Simulation summary

GaN (hexagonal, P63mc) with 6.25% Zr occupancy on the Ga site (2.7×10²¹ cm⁻³), neutral dopants in a periodic supercell, undoped r2SCAN lattice parameters, without SOC | TASK on r2SCAN geometries (remark: not checked against measurements; dopant states pin the Fermi level, so the carrier count is an estimate) | spectral weight kept by the unfolded band (conduction band, at the level that 0.5 electrons per dopant would reach) 81 % | share of the band on Zr (conduction band, at the level that 0.5 electrons per dopant would reach) 6.7 % | share of the band on the replaced atom before doping (conduction band, at the level that 0.5 electrons per dopant would reach) 2.3 %
theta-Al$_{2}$O$_{3}$ (C2/m), F dopant on an O site adjacent to a Mg dopant on an Al site, charge +1, spin 1/2, on the O site with 3 Al at a mean 1.83 Å and the Al site with 6 O at a mean 1.93 Å, about C1 symmetry, nucleus: Mg with 5 O at 1.93 to 2.10 Å and 1 F at 2.13 Å, part of the defect, 2.1 Å from the atom with the most spin | DD-PBE0 on HSE06 geometries (remark: HSE06, which gave the structure, may spread the hole too far; the isotropic part lacks core polarization) | ²⁵Mg isotropic hyperfine coupling constant 2.06 MHz | ²⁵Mg axial hyperfine parameter b (A∥ = a + 2b) -0.29 MHz
H:Si(100)-2×1 with both atoms of every dimer singly terminated, reaction Si-H* + Ge(NMe2)4 → Si-Ge(NMe2)3* + HNMe2 (ligand exchange on a hydrogen-ended surface), A$_{cell}$ = 1.18 nm² | r2SCAN+rVV10 | d(Ge–Si) of the new bond in the product 2.42 angstrom
the reaction Co(CO)3(NO)* → Co(CO)3* + NO* on Si-terminated CoSi2(111) precovered with 8.1 H per nm², 1.12 nm² cell | harmonic transition-state theory on r2SCAN+rVV10//rev-vdW-DF2 (remark: the same calculation in rev-vdW-DF2 missed its lab check on clean surfaces' barriers; counts from the reactant's rearranged layer; the top may be too high, as its layer is in a higher form than the reactant's; any barrier to entering the layer is left out; DFT didn't follow the whole path; may be too fast, as any rise to the separated fragments isn't counted) | common logarithm of the reaction probability per surface collision from the gas phase at 300 °C, layer blocking not included -2.7